tetragonal barium dioxide, pressure: 10 GPa by DFT-LDA → computed band-gap energy 1.9 eV
Ga$_3$Ni$_2$ (space group P-3m1) by SCAN → computed band-gap energy 0.0 eV
MoVC (space group P3m1) by PET-OMat-S (machine-learned potential) → bulk modulus K 235 GPa
Cd$_2$Ca (space group P6/mmm) by r²SCAN+SOC → DOS within ~0.4 eV of E$_F$ 0.532 states/eV per atom